Relaxed structures from a DFT study of Hf on Y's site in Y2O3 (Ia-3)

They can include metastable forms and reference structures, such as a clean host or a free molecule. Learned potentials proposed many of the starting structures, and made any amorphous part.

A periodic cell (HfO96Y63, charge -1), relaxed in HSE06:
160
Lattice="0 -10.6089 -10.6089 -10.6089 10.6089 0 10.6089 0 -10.6089" pbc="T T T"
Y 5.301 -5.301 -21.214
O 6.788 -6.675 -20.181
O 9.46 -9.103 -19.82
O 1.387 -1.142 -19.702
Y 7.619 -5.302 -18.562
Y -2.317 -0.001 -18.56
Y 0.141 2.527 -18.297
Y 5.272 -2.618 -18.222
O 9.235 -6.329 -17.412
O 3.921 -4.261 -17.406
O 6.353 -6.794 -17.307
O 1.046 -3.829 -17.277
O -1.056 -1.51 -17.274
O 1.398 0.951 -17.249
O 6.789 -3.911 -16.963
O -1.46 1.36 -16.962
O 3.815 -1.39 -16.934
Y 7.995 -7.61 -15.952
Y 0.008 -5.312 -15.905
Y 5.31 -5.304 -15.916
Y 10.601 -5.325 -15.933
Y 2.664 -3.003 -15.902
Y -2.655 -2.319 -15.911
Y -5.296 0 -15.919
Y -0.014 -0.016 -15.879
Y 5.282 -0.01 -15.938
Y 2.65 2.284 -15.907
O 3.816 -6.695 -14.89
O -1.491 -3.939 -14.873
O 9.126 -3.916 -14.865
O -3.787 1.367 -14.9
O 1.489 -1.406 -14.833
O 6.711 -6.346 -14.454
O 4.263 -3.832 -14.518
O -4.266 -1.496 -14.541
O 6.356 -1.483 -14.529
O 1.043 1.484 -14.492
O -1.032 3.816 -14.532
O 3.936 -9.575 -14.441
O 1.373 -4.306 -14.386
O -1.39 -1.08 -14.399
O 3.926 1.041 -14.426
Y 5.324 -7.949 -13.622
Y 0.007 -2.667 -13.604
Y -2.309 -5.306 -13.264
Y -2.993 -0.002 -13.275
Y 2.301 -0.003 -13.254
Y 7.633 0.009 -13.252
Y -2.305 5.31 -13.269
Y 3.022 -5.363 -13.208
Y 0.022 -7.94 -12.902
Y -5.304 -2.66 -12.924
Y 5.306 -2.654 -12.913
Y 0.001 2.654 -12.907
O 4.395 -6.735 -12.069
O -3.928 -4.267 -12.102
O 6.688 -4.251 -12.094
O -6.671 -1.058 -12.118
O 3.927 -1.04 -12.099
O -1.375 1.045 -12.099
O 1.382 4.261 -12.097
O 1.444 -6.426 -11.95
O -1.062 -3.799 -11.997
O 1.039 -1.489 -11.978
O -4.223 1.478 -12.016
O 6.358 1.489 -11.995
O 4.262 3.808 -11.99
O -1.036 6.8 -11.984
O 1.597 -9.148 -11.667
O -1.478 -6.663 -11.66
O -3.805 -1.39 -11.675
O 6.801 -1.372 -11.651
O -1.498 3.928 -11.652
O 3.807 -3.913 -11.642
O 1.49 1.381 -11.638
Y 0.005 -5.258 -10.626
Y 5.269 -5.334 -10.644
Y -2.664 -2.995 -10.607
Y -7.958 -2.31 -10.605
Y 2.654 -2.29 -10.606
Y -5.285 -0.003 -10.644
Y -0.004 0.006 -10.607
Y 5.308 0.006 -10.611
Y -2.658 2.307 -10.62
Y 7.956 2.316 -10.61
Y 2.652 3.003 -10.607
Y -0.001 5.304 -10.607
Y -2.645 7.623 -10.602
Y -10.508 0.104 -10.484
Hf 2.417 -7.797 -10.305
O -6.717 1.462 -9.741
O 1.485 -3.881 -9.558
O -1.498 -1.37 -9.562
O 3.808 1.383 -9.569
O -3.843 3.925 -9.563
O 1.494 6.658 -9.568
O -1.472 9.24 -9.539
O 0.992 -6.676 -9.238
O -4.277 -3.8 -9.236
O 4.261 -1.482 -9.227
O -6.357 -1.439 -9.246
O -1.053 1.498 -9.229
O 1.04 3.806 -9.227
O -6.832 4.148 -9.199
O -4.263 6.794 -9.226
O -1.386 -4.233 -9.126
O 1.376 -1.026 -9.114
O -3.924 1.045 -9.125
O 6.657 1.042 -9.117
O 3.919 4.261 -9.12
O -1.386 6.337 -9.122
Y -0.007 -2.636 -8.303
Y -5.312 2.652 -8.338
Y 5.305 2.656 -8.308
Y -0.007 7.944 -8.29
Y -7.707 0.139 -8.066
Y 2.28 -5.287 -7.954
Y -2.308 0.007 -7.954
Y 3.003 0.003 -7.957
Y -3.01 5.304 -7.965
Y 2.303 5.302 -7.951
Y -0.001 2.652 -7.606
Y -5.304 7.954 -7.615
O -3.924 -1.038 -6.797
O 1.38 1.041 -6.793
O -1.385 4.258 -6.794
O -6.684 6.333 -6.818
O -3.931 9.55 -6.796
O 1.043 -3.809 -6.684
O -1.045 -1.48 -6.68
O -6.354 1.497 -6.727
O 4.261 1.488 -6.693
O -4.27 3.81 -6.699
O 3.81 -1.387 -6.353
O -9.102 3.908 -6.36
O 1.487 3.913 -6.351
O -1.488 1.383 -6.345
O -3.821 6.675 -6.348
Y -2.656 -2.303 -5.302
Y 0.003 0.005 -5.297
Y 2.661 2.299 -5.306
Y -2.655 3 -5.307
Y -5.312 5.292 -5.313
Y -7.962 7.609 -5.302
O 1.498 -1.376 -4.259
O -3.809 1.381 -4.26
O -6.79 3.919 -4.255
O 1.051 1.495 -3.918
O -1.039 3.806 -3.917
O -6.348 6.787 -3.937
O -1.372 -1.04 -3.811
O -3.924 4.259 -3.823
O -9.225 6.356 -3.81
Y 0.01 -2.636 -2.98
Y -5.302 2.644 -3.005
Y 2.326 0.009 -2.651
Y -7.61 5.3 -2.656
O -1.331 1.074 -1.476
O -9.54 9.167 -1.366
O -6.797 6.679 -1.054

A periodic cell (HfO96Y63, net moment 1 μB), relaxed in HSE06:
160
Lattice="0 -10.6089 -10.6089 -10.6089 10.6089 0 10.6089 0 -10.6089" pbc="T T T"
O 6.794 -6.688 -20.171
O 9.559 -9.121 -19.807
O 1.385 -1.031 -19.73
Y 7.622 -5.317 -18.56
Y -2.288 0.009 -18.562
Y 5.315 -2.655 -18.218
Y 0.013 2.644 -18.209
O 9.24 -6.412 -17.4
O 3.92 -4.258 -17.403
O 6.351 -6.8 -17.291
O 1.041 -3.822 -17.293
O 1.306 0.91 -17.297
O -0.937 -1.417 -17.242
O 6.798 -3.931 -16.958
O 3.821 -1.387 -16.952
O -1.406 1.303 -16.837
Y 7.951 -7.613 -15.891
Y 5.304 -5.306 -15.914
Y 2.653 -3.006 -15.938
Y -2.651 -2.287 -15.926
Hf -0.004 -0.017 -15.919
Y 2.579 2.347 -15.812
Y 0.075 5.228 -15.838
O 1.39 -1.349 -15.009
O 3.807 -6.682 -14.87
O -1.492 -3.893 -14.869
O 9.135 -3.936 -14.861
O -3.829 1.38 -14.872
O 0.853 1.298 -14.579
O 4.252 -3.807 -14.538
O -4.226 -1.499 -14.538
O 6.346 -1.487 -14.533
O -1.33 -0.943 -14.522
O -1.12 3.81 -14.519
O 3.923 -9.57 -14.426
O 6.667 -6.347 -14.422
O 1.378 -4.224 -14.418
O 3.877 1.045 -14.412
Y 5.295 -7.954 -13.61
Y -0.014 -2.651 -13.633
Y -2.3 -5.301 -13.258
Y 2.999 -5.298 -13.261
Y -2.993 0.026 -13.26
Y 2.274 -0.012 -13.267
Y 7.606 0 -13.263
Y -2.313 5.313 -13.256
Y 0.063 2.725 -12.963
Y 0.001 -7.956 -12.911
Y -5.316 -2.673 -12.92
Y 5.304 -2.65 -12.915
O 1.379 -6.345 -12.106
O -3.92 -4.261 -12.098
O 6.679 -4.251 -12.095
O -6.682 -1.047 -12.102
O 3.91 -1.044 -12.111
O -1.377 1.041 -12.101
O 4.256 -6.792 -11.995
O -1.04 -3.8 -12
O 1.043 -1.492 -12.029
O -4.257 1.489 -11.998
O 6.355 1.49 -11.986
O 4.256 3.802 -12.003
O 1.384 4.315 -11.985
O -1.054 6.808 -11.974
O 1.485 -9.227 -11.652
O -1.491 -6.683 -11.652
O 3.813 -3.923 -11.656
O -3.807 -1.378 -11.662
O 1.505 1.388 -11.695
O -1.476 3.932 -11.656
O 6.792 -1.376 -11.65
Y 2.655 -7.61 -10.612
Y 0.002 -5.304 -10.61
Y -2.655 -2.999 -10.607
Y -7.948 -2.314 -10.619
Y 2.65 -2.304 -10.614
Y -10.602 0 -10.609
Y -5.302 -0.002 -10.608
Y -0.008 0.014 -10.623
Y 5.299 0.006 -10.615
Y -2.637 2.307 -10.621
Y 7.954 2.306 -10.607
Y 2.65 3.01 -10.606
Y -5.302 5.301 -10.61
Y -0.009 5.311 -10.585
Y -2.656 7.616 -10.601
O 1.491 -3.926 -9.572
O -1.482 -1.382 -9.567
O -6.803 1.375 -9.558
O 3.816 1.378 -9.561
O -3.812 3.923 -9.572
O 1.489 6.7 -9.541
O -1.493 9.237 -9.528
O 1.035 -6.811 -9.242
O -4.255 -3.82 -9.227
O -6.35 -1.486 -9.219
O 4.262 -1.492 -9.237
O -1.037 1.488 -9.23
O 1.043 3.814 -9.198
O -4.262 6.791 -9.232
O -1.376 -4.265 -9.118
O 1.383 -1.047 -9.132
O -3.924 1.045 -9.12
O 6.694 1.04 -9.109
O -6.682 4.254 -9.129
O 3.924 4.26 -9.12
O -1.383 6.378 -9.092
Y 0.006 -2.663 -8.295
Y -5.313 2.648 -8.293
Y 5.304 2.655 -8.306
Y 0.026 7.964 -8.302
Y 2.313 -5.308 -7.965
Y -2.303 -0.002 -7.958
Y 3.002 -0.001 -7.961
Y -2.996 5.301 -7.963
Y 2.303 5.298 -7.956
Y -7.607 -0.007 -7.937
Y 0.002 2.649 -7.601
Y -5.299 7.956 -7.617
O -3.925 -1.042 -6.79
O 1.384 1.042 -6.794
O -1.374 4.264 -6.789
O -6.669 6.354 -6.81
O -3.892 9.568 -6.796
O 1.059 -3.845 -6.679
O -1.041 -1.493 -6.685
O -6.39 1.498 -6.675
O 4.265 1.487 -6.683
O -4.24 3.814 -6.693
O 3.829 -1.378 -6.356
O -9.098 3.874 -6.428
O -3.784 6.705 -6.366
O -1.491 1.379 -6.349
O 1.49 3.926 -6.333
Y -2.643 -2.314 -5.301
Y -5.319 0.014 -5.309
Y 0 -0.002 -5.303
Y 5.303 -0.001 -5.303
Y 2.651 2.3 -5.303
Y -2.648 3.002 -5.304
Y -5.279 5.314 -5.309
Y 0 5.302 -5.306
Y -7.953 7.612 -5.307
O 1.495 -1.363 -4.266
O -3.824 1.38 -4.262
O -6.683 3.907 -4.324
O 1.042 1.494 -3.922
O -1.033 3.826 -3.922
O -6.346 6.784 -3.938
O -1.384 -1.04 -3.817
O -3.893 4.263 -3.813
O -9.219 6.413 -3.806
Y -0.002 -2.649 -2.998
Y -5.299 2.657 -3.011
Y 2.302 -0.002 -2.652
Y -7.662 5.216 -2.72
O -1.38 1.044 -1.48
O -9.567 9.127 -1.374
O -6.797 6.678 -1.05
Y -5.319 5.307 -0.017

A periodic cell (HfO96Y63, charge +1), relaxed in HSE06:
160
Lattice="0 -10.6089 -10.6089 -10.6089 10.6089 0 10.6089 0 -10.6089" pbc="T T T"
Y 0.007 -0.009 -21.212
O 6.89 -6.788 -20.262
O 9.45 -9.013 -19.912
O 1.374 -1.032 -19.728
Y 7.621 -5.315 -18.568
Y -2.309 -0.002 -18.561
Y 5.309 -2.66 -18.221
Y -0.003 2.672 -18.213
O 9.234 -6.343 -17.398
O 3.928 -4.26 -17.404
O 1.372 1.05 -17.417
O 6.359 -6.796 -17.326
O 1.043 -3.82 -17.293
O -1.052 -1.484 -17.299
O 6.809 -3.931 -16.967
O 3.82 -1.383 -16.956
O -1.489 1.384 -16.985
Y 7.958 -7.607 -15.913
Y 0 -5.307 -15.908
Y 5.305 -5.307 -15.919
Y 2.652 -3.002 -15.913
Y -2.652 -2.305 -15.912
Y 0.001 -0.001 -15.915
Y 5.304 -0.001 -15.912
Y 2.652 2.303 -15.913
O 3.816 -6.684 -14.873
O -1.505 -3.931 -14.86
O 9.122 -3.915 -14.862
O 1.484 -1.383 -14.87
O -3.813 1.382 -14.874
O 4.261 -3.82 -14.534
O -4.262 -1.489 -14.541
O 6.356 -1.484 -14.527
O 1.045 1.488 -14.536
O -1.045 3.815 -14.533
O 3.92 -9.562 -14.427
O 6.687 -6.349 -14.433
O 1.376 -4.26 -14.423
O -1.381 -1.048 -14.426
O 3.933 1.05 -14.409
Y 5.305 -7.955 -13.611
Y -0.004 -2.66 -13.605
Y -2.317 -5.315 -13.259
Y 2.992 -5.306 -13.263
Y -3 0 -13.262
Y 2.299 0 -13.264
Y 7.614 -0.002 -13.265
Y -2.303 5.306 -13.259
Y -0.008 -7.967 -12.898
Y -5.305 -2.651 -12.917
Y 5.303 -2.656 -12.917
Y -0.001 2.652 -12.912
O 1.342 -6.356 -12.1
O -3.924 -4.264 -12.105
O 6.687 -4.252 -12.099
O -6.69 -1.05 -12.099
O 3.931 -1.032 -12.099
O -1.38 1.042 -12.098
O 1.383 4.259 -12.095
O 4.246 -6.794 -11.993
O -1.048 -3.86 -11.984
O 1.043 -1.497 -11.989
O -4.262 1.489 -11.992
O 4.259 3.804 -11.993
O -1.043 6.797 -11.985
O 6.464 1.596 -11.914
O 3.811 -3.922 -11.658
O -3.813 -1.387 -11.655
O 6.793 -1.36 -11.658
O -1.488 3.925 -11.652
O 1.466 -9.231 -11.648
O -1.586 -6.788 -11.565
O 1.492 1.378 -11.65
Y 2.654 -7.612 -10.607
Y -0.008 -5.317 -10.581
Y 5.303 -5.305 -10.611
Y -2.652 -3.008 -10.609
Y -7.952 -2.307 -10.606
Y 2.648 -2.307 -10.612
Y -5.302 -0.001 -10.61
Y -0.003 -0.001 -10.608
Y 5.298 -0.009 -10.615
Y -2.652 2.303 -10.609
Hf 7.957 2.277 -10.609
Y 2.651 2.997 -10.611
Y 0.001 5.304 -10.607
Y -2.652 7.612 -10.609
O 1.48 -3.936 -9.571
O -1.491 -1.387 -9.562
O -6.797 1.378 -9.568
O 3.839 1.378 -9.57
O -3.817 3.925 -9.565
O 1.494 6.687 -9.56
O -1.488 9.248 -9.56
O 1.045 -6.805 -9.225
O -4.256 -3.86 -9.233
O -6.347 -1.497 -9.229
O 4.276 -1.474 -9.24
O 6.756 1.088 -9.216
O -1.043 1.489 -9.226
O 1.059 3.815 -9.225
O -4.261 6.797 -9.233
O -1.381 -4.264 -9.113
O 1.386 -1.05 -9.118
O -3.925 1.043 -9.119
O -6.688 4.259 -9.123
O 3.963 4.253 -9.118
O -1.382 6.357 -9.119
Y 0 -2.651 -8.3
Y 5.313 2.642 -8.319
Y -5.303 2.652 -8.306
Y 0.001 7.953 -8.3
Y 2.307 -5.304 -7.954
Y -7.603 0 -7.954
Y -2.305 0 -7.956
Y 3 0.001 -7.957
Y -3.001 5.306 -7.958
Y 2.312 5.303 -7.955
Y 0 2.654 -7.607
Y -5.305 7.957 -7.613
O -3.924 -1.049 -6.792
O 1.384 1.047 -6.79
O -1.382 4.26 -6.784
O -6.686 6.353 -6.799
O -3.927 9.589 -6.819
O 1.047 -3.815 -6.684
O -1.042 -1.489 -6.676
O -6.349 1.488 -6.682
O 4.272 1.495 -6.699
O -4.259 3.815 -6.684
O 3.814 -1.377 -6.356
O -3.818 6.694 -6.356
O -1.491 1.382 -6.344
O -9.126 3.921 -6.35
O 1.489 3.925 -6.345
Y 0.002 -5.298 -5.298
Y -2.652 -2.305 -5.305
Y 0.003 0.003 -5.306
Y 5.302 0.003 -5.303
Y 2.652 2.306 -5.305
Y -2.654 3.002 -5.305
Y -5.306 5.311 -5.311
Y -7.957 7.613 -5.305
O 1.491 -1.377 -4.253
O -6.787 3.921 -4.259
O -3.815 1.384 -4.232
O 1.033 1.496 -3.91
O -1.055 3.813 -3.892
O -6.352 6.794 -3.925
O -1.377 -1.02 -3.79
O -3.929 4.267 -3.819
O -9.227 6.353 -3.81
Y 0.001 -2.652 -2.996
Y -5.302 2.672 -3.004
Y 2.305 0.001 -2.652
Y -7.611 5.305 -2.655
O -1.451 1.088 -1.393
O -9.581 9.135 -1.369
O -6.784 6.673 -1.038
Y -5.297 5.292 -0.028

A periodic cell (HfO96Y63, charge +1), relaxed in HSE06:
160
Lattice="0 -10.6089 -10.6089 -10.6089 10.6089 0 10.6089 0 -10.6089" pbc="T T T"
O 6.791 -6.688 -20.17
O 9.563 -9.12 -19.799
O 1.385 -1.042 -19.736
Y 7.611 -5.314 -18.566
Y -2.284 0.01 -18.562
Y 5.314 -2.659 -18.217
Y 0.012 2.646 -18.198
O 9.231 -6.395 -17.407
O 3.918 -4.26 -17.403
O 6.356 -6.805 -17.288
O 1.04 -3.823 -17.299
O 1.318 0.912 -17.309
O -0.914 -1.396 -17.231
O 6.797 -3.93 -16.959
O 3.821 -1.387 -16.954
O -1.395 1.316 -16.827
Y 7.957 -7.607 -15.887
Y 5.304 -5.306 -15.914
Y 2.652 -3.004 -15.94
Y -2.648 -2.285 -15.925
Hf 0 -0.001 -15.914
Y 5.306 -0.004 -15.912
Y 2.647 2.282 -15.902
O 1.395 -1.319 -15
O 3.811 -6.682 -14.869
O -1.491 -3.887 -14.868
O 9.123 -3.928 -14.874
O -3.822 1.384 -14.873
O 0.913 1.394 -14.596
O 4.252 -3.807 -14.54
O -4.216 -1.494 -14.536
O 6.345 -1.485 -14.533
O -1.318 -0.915 -14.519
O -1.041 3.821 -14.528
O 3.926 -9.57 -14.428
O 6.691 -6.352 -14.424
O 1.377 -4.217 -14.421
O 3.885 1.045 -14.423
Y 5.295 -7.953 -13.61
Y -0.012 -2.649 -13.63
Y -2.307 -5.301 -13.259
Y 2.998 -5.298 -13.261
Y -3.003 0.025 -13.262
Y 2.284 -0.013 -13.266
Y 7.607 0.001 -13.259
Y -2.304 5.312 -13.256
Y -0.002 -7.956 -12.912
Y -5.297 -2.654 -12.916
Y 5.307 -2.654 -12.915
Y -0.026 2.651 -12.911
O 1.378 -6.347 -12.101
O -3.922 -4.258 -12.096
O 6.687 -4.258 -12.096
O -6.681 -1.046 -12.102
O 3.913 -1.042 -12.113
O -1.386 1.039 -12.092
O 1.374 4.251 -12.109
O 4.256 -6.792 -11.992
O -1.04 -3.802 -12.001
O 1.046 -1.492 -12.028
O -4.259 1.488 -11.996
O 6.347 1.493 -11.985
O 4.256 3.816 -11.992
O -1.045 6.796 -11.986
O 1.483 -9.23 -11.65
O -1.495 -6.681 -11.652
O 3.818 -3.923 -11.658
O -3.805 -1.375 -11.661
O 6.796 -1.379 -11.65
O 1.493 1.376 -11.698
O -1.49 3.917 -11.655
Y 2.652 -7.611 -10.612
Y 0 -5.306 -10.609
Y 5.304 -5.306 -10.609
Y -2.652 -3.001 -10.607
Y -7.952 -2.305 -10.618
Y 2.655 -2.309 -10.614
Y -5.305 -0.001 -10.609
Y -0.003 -0.003 -10.608
Y 5.304 -0.001 -10.609
Y -2.658 2.302 -10.6
Y 7.954 2.306 -10.604
Y 2.652 2.996 -10.617
Y 0 5.303 -10.609
Y -2.653 7.61 -10.601
O 1.494 -3.93 -9.567
O -1.483 -1.382 -9.568
O -6.804 1.373 -9.557
O 3.812 1.376 -9.568
O -3.818 3.92 -9.561
O 1.489 6.689 -9.563
O -1.493 9.23 -9.52
O 1.04 -6.81 -9.218
O -4.257 -3.819 -9.226
O -6.35 -1.491 -9.223
O 4.262 -1.496 -9.234
O -1.04 1.485 -9.231
O 1.044 3.81 -9.233
O -4.257 6.79 -9.227
O -1.378 -4.265 -9.117
O 1.383 -1.048 -9.135
O -3.928 1.043 -9.116
O 6.696 1.039 -9.106
O -6.687 4.255 -9.123
O 3.921 4.255 -9.123
O -1.374 6.355 -9.11
Y 0.002 -2.656 -8.306
Y -5.313 2.651 -8.303
Y 5.302 2.651 -8.304
Y 0.026 7.955 -8.308
Y 2.307 -5.311 -7.96
Y -7.606 -0.028 -7.957
Y -2.302 -0.002 -7.955
Y 3.001 -0.004 -7.96
Y -2.999 5.3 -7.957
Y 2.303 5.294 -7.962
Y -0.001 2.649 -7.607
Y -5.299 7.953 -7.612
O -3.926 -1.041 -6.791
O 1.382 1.042 -6.797
O -1.381 4.262 -6.788
O -6.68 6.346 -6.799
O -3.886 9.561 -6.796
O 1.046 -3.831 -6.688
O -1.043 -1.493 -6.687
O -6.393 1.492 -6.682
O 4.263 1.482 -6.686
O -4.263 3.811 -6.683
O 3.83 -1.384 -6.351
O -9.118 3.884 -6.351
O -1.492 1.381 -6.348
O 1.486 3.925 -6.345
O -3.801 6.695 -6.345
Y -2.651 -2.304 -5.304
Y 0 -0.001 -5.305
Y 5.303 0.002 -5.307
Y 2.65 2.301 -5.306
Y -2.655 3 -5.302
Y -10.607 5.305 -5.302
Y -5.305 5.303 -5.305
Y -0.002 5.302 -5.308
Y -7.954 7.606 -5.307
O 1.491 -1.383 -4.262
O -3.83 1.381 -4.259
O -6.808 3.912 -4.264
O 1.043 1.49 -3.923
O -1.047 3.828 -3.922
O -6.346 6.795 -3.927
O -1.382 -1.044 -3.813
O -3.929 4.26 -3.81
O -9.228 6.344 -3.822
Y 0 -2.652 -3.003
Y -5.31 2.653 -2.998
Y 2.302 -0.001 -2.654
Y -7.61 5.306 -2.653
O -1.383 1.045 -1.475
O -9.569 9.122 -1.379
O -6.791 6.686 -1.048
Y 0.003 0 -0.002
Y -5.305 5.303 0

A periodic cell (HfO96Y63, net moment 1 μB), relaxed in HSE06:
160
Lattice="0 -10.6089 -10.6089 -10.6089 10.6089 0 10.6089 0 -10.6089" pbc="T T T"
O 6.791 -6.679 -20.176
O 9.497 -9.095 -19.829
O 1.39 -1.11 -19.711
Y 7.612 -5.306 -18.56
Y -2.312 0.001 -18.565
Y 0.087 2.574 -18.269
Y 5.281 -2.627 -18.224
O 9.246 -6.355 -17.426
O 3.922 -4.258 -17.401
O 6.352 -6.794 -17.293
O 1.044 -3.822 -17.281
O -1.052 -1.498 -17.285
O 1.387 0.992 -17.301
O 6.786 -3.92 -16.955
O 3.796 -1.37 -16.967
O -1.47 1.373 -16.963
Y 7.975 -7.614 -15.932
Y 5.305 -5.304 -15.908
Y 10.604 -5.318 -15.928
Y 2.657 -2.993 -15.915
Y -2.653 -2.312 -15.915
Y -0.007 -0.01 -15.892
Y 2.65 2.292 -15.908
O -1.491 -3.932 -14.87
O 9.124 -3.923 -14.869
O -3.816 1.381 -14.877
O 3.814 -6.692 -14.84
O 1.487 -1.399 -14.845
O 4.252 -3.827 -14.522
O -4.261 -1.491 -14.541
O 6.347 -1.486 -14.533
O 1.045 1.487 -14.507
O -1.043 3.814 -14.536
O 3.934 -9.57 -14.433
O 6.678 -6.356 -14.411
O 1.374 -4.297 -14.39
O -1.387 -1.064 -14.409
O 3.925 1.041 -14.432
Y 5.296 -7.972 -13.596
Y 0 -2.658 -13.604
Y -2.308 -5.304 -13.264
Y -2.993 0 -13.271
Y 2.303 -0.003 -13.257
Y 7.626 0.003 -13.257
Y -2.302 5.303 -13.266
Y 2.99 -5.33 -13.239
Y 0.01 -7.947 -12.907
Y -5.302 -2.656 -12.923
Y 5.305 -2.655 -12.917
Y 0.004 2.653 -12.909
O -3.924 -4.262 -12.1
O 6.673 -4.278 -12.095
O -6.674 -1.05 -12.115
O 3.925 -1.054 -12.1
O -1.375 1.044 -12.098
O 1.382 4.261 -12.097
O 1.435 -6.403 -11.986
O -1.048 -3.812 -11.99
O 1.043 -1.493 -11.981
O -4.233 1.495 -12.003
O 6.358 1.485 -11.997
O 4.264 3.811 -11.991
O -1.045 6.8 -11.987
O 4.143 -6.909 -11.901
O -1.477 -6.671 -11.657
O 3.811 -3.944 -11.652
O -3.806 -1.381 -11.669
O 6.797 -1.383 -11.657
O -1.491 3.927 -11.651
O 1.602 -9.125 -11.649
O 1.492 1.379 -11.644
Y -0.009 -5.276 -10.611
Y 5.287 -5.322 -10.621
Y -2.661 -2.995 -10.607
Y -7.955 -2.305 -10.61
Y 2.653 -2.301 -10.607
Y -5.29 0.005 -10.639
Y 0.001 0.002 -10.607
Y 5.306 0.001 -10.612
Y -2.644 2.304 -10.614
Y 7.952 2.312 -10.612
Y 2.653 3.002 -10.608
Y 0.002 5.305 -10.607
Y -2.645 7.618 -10.607
Hf 2.578 -7.642 -10.516
Y -10.528 0.084 -10.517
O -6.745 1.479 -9.725
O 1.483 -3.905 -9.561
O -1.493 -1.377 -9.561
O 3.813 1.381 -9.568
O -3.836 3.925 -9.575
O 1.493 6.67 -9.568
O -1.47 9.246 -9.559
O 1.094 -6.759 -9.301
O -4.27 -3.803 -9.231
O 4.261 -1.489 -9.231
O -6.354 -1.437 -9.244
O -1.046 1.492 -9.226
O 1.042 3.811 -9.226
O -6.779 4.197 -9.189
O -4.281 6.776 -9.239
O -1.382 -4.252 -9.12
O 1.382 -1.039 -9.117
O -3.925 1.046 -9.121
O 6.668 1.042 -9.122
O 3.923 4.261 -9.119
O -1.389 6.348 -9.123
Y -0.004 -2.642 -8.302
Y -5.301 2.652 -8.334
Y 5.305 2.654 -8.307
Y -0.003 7.952 -8.298
Y 2.295 -5.29 -7.956
Y -2.306 0.002 -7.954
Y 3.003 0.001 -7.958
Y -7.669 0.099 -8.038
Y -3.004 5.303 -7.962
Y 2.304 5.304 -7.954
Y 0.003 2.65 -7.606
Y -5.306 7.955 -7.614
O -3.926 -1.043 -6.797
O 1.384 1.042 -6.788
O -1.382 4.259 -6.795
O -6.683 6.333 -6.816
O -3.928 9.557 -6.8
O 1.046 -3.816 -6.687
O -1.044 -1.485 -6.681
O -6.36 1.502 -6.73
O 4.26 1.491 -6.687
O -4.264 3.811 -6.701
O 3.814 -1.387 -6.354
O -9.106 3.912 -6.378
O -3.816 6.679 -6.356
O -1.486 1.381 -6.346
O 1.494 3.92 -6.345
Y -2.656 -2.305 -5.303
Y -5.321 -0.004 -5.326
Y 0.002 0.001 -5.299
Y 5.309 -0.002 -5.311
Y 2.656 2.302 -5.304
Y -2.653 2.998 -5.307
Y -5.307 5.296 -5.311
Y 0.001 5.301 -5.304
Y -7.96 7.608 -5.302
O 1.499 -1.377 -4.255
O -3.813 1.378 -4.265
O -6.792 3.921 -4.26
O 1.05 1.492 -3.914
O -1.038 3.809 -3.918
O -6.346 6.79 -3.936
O -1.375 -1.045 -3.813
O -3.922 4.258 -3.823
O -9.228 6.352 -3.814
Y 0.007 -2.639 -2.986
Y -5.302 2.646 -3.006
Y 2.322 0.009 -2.651
Y -7.608 5.302 -2.655
O -1.334 1.063 -1.482
O -9.548 9.172 -1.367
O -6.794 6.684 -1.052
Y -5.306 5.307 0.001
